Computed values

atomic S adsorbed on α-cristobalite SiO2(101) with 2.4 OSiMe3 and 2.4 OH per nm², coverage 0.61 per nm² | rev-vdW-DF2//r²SCAN+rVV10 (remark: not checked against measurements; distant slab atoms move, so it may depend on the cell's size; one of several forms of this termination; at best metastable, as a reacted form is lower in r2SCAN+rVV10) | adsorption energy, defined as E(adsorbate/surface) − E(surface) − E(free adsorbate) -0.87 eV